## Ba4Zn2Bi3Sb (space group Cm)
PBE results
mean distance from Bi to its 2 nearest neighbours: 2.896 Å
mean distance from Sb to its 2 nearest neighbours: 2.806 Å